Relaxed structures from a DFT study of the gas-phase ligand exchange RhCl(PF3)2 + SiH(CH3)3 → RhH(PF3)2 + SiCl(CH3)3

They can include metastable forms and fragments. Learned potentials proposed many of the starting structures.

The products' complex (3 C, 1 Cl, 6 F, 10 H, 2 P, 1 Rh and 1 Si atoms, singlet), relaxed in ωB97X-D3(BJ):
24
pbc="F F F"
Rh -1.023 -1.419 -0.093
Cl 0.359 -0.032 -1.567
F -3.144 -3.294 1.367
P -1.865 -2.398 1.535
F -2.376 -1.553 2.748
F -1.009 -3.429 2.339
F -2.606 -3.634 -1.857
P -2.429 -2.095 -1.632
F -3.944 -1.741 -1.454
F -2.292 -1.674 -3.139
C -0.016 2.117 0.772
H -0.516 1.363 1.397
H 0.42 2.887 1.43
H -0.772 2.598 0.133
Si 1.319 1.347 -0.255
H -0.133 -1.058 1.219
C 2.576 0.389 0.709
H 2.1 -0.406 1.301
H 3.107 1.067 1.398
H 3.319 -0.069 0.038
C 2.105 2.563 -1.419
H 2.643 3.336 -0.845
H 1.349 3.066 -2.041
H 2.828 2.067 -2.084

The reactants' complex (3 C, 1 Cl, 6 F, 10 H, 2 P, 1 Rh and 1 Si atoms, singlet), relaxed in ωB97X-D3(BJ):
24
pbc="F F F"
Rh -0.268 -1.316 -0.517
Cl 0.829 -1.071 -2.558
F -3.138 -2.739 -1.1
P -1.81 -2.232 -1.746
F -1.455 -3.494 -2.57
F -2.423 -1.346 -2.86
F -0.401 -1.608 2.646
P -1.25 -1.647 1.336
F -1.986 -2.999 1.587
F -2.4 -0.691 1.796
C 0.758 1.362 2.028
H -0.27 1.208 2.388
H 1.003 2.428 2.169
H 1.437 0.771 2.661
Si 0.936 0.93 0.222
H 1.068 -0.672 0.316
C 2.646 1.278 -0.416
H 3.415 0.821 0.225
H 2.757 0.88 -1.435
H 2.821 2.366 -0.443
C -0.373 1.792 -0.783
H -1.391 1.546 -0.448
H -0.282 1.554 -1.851
H -0.223 2.878 -0.646

An intermediate (3 C, 1 Cl, 6 F, 10 H, 2 P, 1 Rh and 1 Si atoms, singlet), relaxed in ωB97X-D3(BJ):
24
pbc="F F F"
Rh 0.761 -1.454 0.122
Cl 2.837 -1.122 -0.832
F -1.037 -1.073 2.75
P -0.854 -1.884 1.435
F -2.339 -1.872 0.956
F -0.823 -3.315 2.052
F -1.634 -1.172 -2.151
P -0.222 -1.794 -1.903
F 0.465 -1.358 -3.223
F -0.552 -3.273 -2.275
C 0.599 1.495 -1.57
H -0.15 1.161 -2.304
H 1.599 1.22 -1.931
H 0.531 2.595 -1.518
Si 0.274 0.834 0.147
H 1.441 -1.203 1.525
C -1.518 1.208 0.543
H -1.661 2.291 0.379
H -1.797 0.996 1.585
H -2.213 0.68 -0.126
C 1.4 1.633 1.394
H 2.448 1.394 1.165
H 1.269 2.728 1.365
H 1.177 1.285 2.414
